{"compound": "Ti5C3P2", "space_group": "R-3m, rhombohedral", "system": "substitutional O on the C site (site 1 of 2), on 1 of 12 sublattice sites", "method": "DFT (PBEsol)", "energy of substitution [eV]": -3.62}
{"compound": "MgAgInSe3", "space_group": "Cm", "method": "SCAN", "electron effective mass m* [m₀]": 0.12}
{"compound": "ZrMnCu2S4", "space_group": "Fmm2, orthorhombic", "system": "neutral Cu monovacancy, cell size N_atoms = 32", "method": "hybrid DFT (HSE06)", "remark": "doubtful: the run may have ended in a false, metastable or unconverged electronic or spin state", "computed largest gap near EF [eV]": 2.292, "net magnetic moment of the simulation cell (spin only) [Bohr magnetons]": 0.000}
{"compound": "Zr4InGe", "space_group": "P4/mcc", "system": "neutral Zr vacancy, 24-atom cell, from the pure elements", "method": "hybrid DFT (HSE06)", "remark": "doubtful: it includes the strain energy of another functional's geometry", "E_form [eV]": 3.45}
{"compound": "monoclinic ScOF", "space_group": "P21/c", "system": "(010) surface, 7.7 Å film", "method": "DFT (LDA)", "ionization potential (IP) [eV]": 4.18}
{"compound": "L12 Co3Ta", "system": "substitutional Sb on the Ta site, dopant: Sb, 12.5%", "method": "PBEsol+DMFT", "maximum PM-phase persistent d-shell moment [Bohr magnetons]": 0.232, "instantaneous d-shell moment (maximum over sites) [Bohr magnetons]": 1.448}
{"compound": "(010) Zn8Ag2Ir surface", "space_group": "Immm, orthorhombic", "system": "10.1 Å thick film", "method": "DFT (LDA)", "work function φ [eV]": 4.38}
{"compound": "In2NiGeO6", "space_group": "R3, rhombohedral", "method": "PBEsol+DMFT", "maximum PM-phase persistent d-shell moment [Bohr magnetons]": 1.881, "instantaneous d-shell moment (maximum over sites) [Bohr magnetons]": 1.914}
{"compound": "Ge2Si5C", "space_group": "Amm2, orthorhombic", "system": "substitutional O on the C site, on 1 of 4 sublattice sites", "method": "DFT (r2SCAN)", "energy of substitution [eV]": -2.42}
{"compound": "Sc3Zr3MnBi2", "space_group": "P-62m", "method": "DFT (r2SCAN)", "density of states within about 0.4 eV of the Fermi energy [states/eV per atom]": 0.802, "spin polarization near EF [%]": 36.90, "maximum atom-resolved spin moment [Bohr magnetons]": 2.984}
{"compound": "TiHf3S4", "space_group": "Fmm2, orthorhombic", "method": "DFT (PBEsol)", "volume per atom [A^3/atom]": 16.1}
{"compound": "(110) TlCs4Cl5 surface", "space_group": "I4, tetragonal", "system": "22.7 Å thick film", "method": "N12", "computed band gap [eV]": 3.71}
{"compound": "(100) PdPt2Ti2 surface", "space_group": "P4/mbm, tetragonal", "system": "14.6 Å thick film", "method": "rMS-RPBEl", "work function φ [eV]": 4.32}
{"compound": "Sb2S2Te", "space_group": "R3m, rhombohedral", "system": "2D sheet, layer count 3", "method": "PBEsol+D3(BJ)-ATM", "cleavage energy [J m-2]": 0.74}
{"compound": "Cu2SnBi", "space_group": "P-3m1", "system": "(10-10) surface, 11.0 Å film", "method": "SOGGA", "remark": "doubtful: it includes the strain energy of another functional's geometry", "surface energy per unit area [J m-2]": 0.79}
{"compound": "AgW3", "space_group": "Pm-3m, cubic", "system": "neutral W monovacancy, 32-atom simulation cell, W-rich chemical potentials", "method": "OFR2", "remark": "doubtful: it includes the strain energy of another functional's geometry", "E_form [eV]": 2.35}
{"compound": "(110) Ir2HfSc surface", "space_group": "P4/mmm, tetragonal", "system": "4.4 Å thick film", "method": "DFT (r2SCAN)", "work function φ [eV]": 4.00}
{"compound": "Ta2Nb2MoSe10", "space_group": "R3m", "system": "neutral Se vacancy (site 8 of 10), 45-atom cell", "method": "r2SCAN+D3(BJ)", "density of states within about 0.4 eV of the Fermi energy [states/eV per atom]": 0.532}
{"compound": "IrNi2CuAl4", "space_group": "Pmm2", "system": "Au substituting for Ni (site 2 of 4), 25% Au", "method": "optB88-vdW", "density of states within about 0.4 eV of the Fermi energy [states/eV per atom]": 0.294}
{"compound": "(010) Al3Pt2La2Mg surface", "space_group": "Cm, monoclinic", "system": "4.3 Å thick film", "method": "DFT (r2SCAN)", "surface energy per unit area [J m-2]": 1.33}
{"compound": "ZrZnGa2", "space_group": "P4/mmm", "method": "r2SCAN+SOC", "density of states within about 0.4 eV of the Fermi energy [states/eV per atom]": 0.253}
{"compound": "Al5PAs2Sb2", "space_group": "R3m, rhombohedral", "system": "neutral Al monovacancy (site 4 of 5), vs. pure elements, 70 atoms/cell", "method": "DFT (LDA)", "remark": "doubtful: it includes the strain energy of another functional's geometry", "E_form [eV]": 3.78}
{"compound": "Ru2CaC2", "space_group": "I4/mmm, tetragonal", "method": "r2SCAN+D3(BJ)", "density of states within about 0.4 eV of the Fermi energy [states/eV per atom]": 0.371}
{"compound": "(110) ZnNaK2F6 surface", "space_group": "Fm-3m, cubic", "system": "11.7 Å thick film", "method": "BEEF-vdW", "remark": "doubtful: it includes the strain energy of another functional's geometry", "surface energy per unit area [J m-2]": 0.52}
{"compound": "SrAg2GeSi", "space_group": "I4mm", "system": "(100) surface, 8.7 Å film", "method": "hybrid DFT (HSE06)", "computed band gap [eV]": 0.00}
{"compound": "Zn5Pd4Rh", "space_group": "P4/mmm, tetragonal", "method": "HISS", "density of states within about 0.2 eV of the Fermi energy [states/eV per atom]": 0.205}
{"compound": "Al8Ru", "system": "(100)-oriented film, thickness ≈ 13 Å, indexed as {110} in the underlying cubic cell, Ga substituted for the outermost Al", "method": "hybrid DFT (HSE06)", "computed band gap [eV]": 0.00}
{"compound": "Rb3HCl2", "system": "(11-20) film, about 9 Å thick ({110} on the underlying cubic axes)", "method": "GAM", "ionization potential (IP) [eV]": 3.74}
{"compound": "AlScCu2Sr2N2", "space_group": "Imma, orthorhombic", "method": "SevenNet-0 (machine-learned potential)", "remark": "doubtful: it relaxed to a cell whose proportions differ from the given one's by over 8%", "ω_max(Γ) of the simulation cell [cm-1]": 738.9, "SrCuAlN–SrCuScN mixing energy (P4/nmm endmembers as reference) [meV per atom]": 10.73}
{"compound": "Al2GaAs2Sb", "space_group": "Imm2, orthorhombic", "method": "r2SCAN+D3(BJ)-ATM", "volume per atom [A^3/atom]": 24.5}
{"compound": "(10-10) Cu6Ba2P3 surface", "space_group": "P-62m, hexagonal", "system": "6.7 Å thick film", "method": "DFT (r2SCAN)", "work function φ [eV]": 2.37}
{"compound": "Al9WTi2", "space_group": "Fmmm, orthorhombic", "method": "PET-OMAD-S (machine-learned potential)", "formation energy per atom [eV/atom]": -0.33}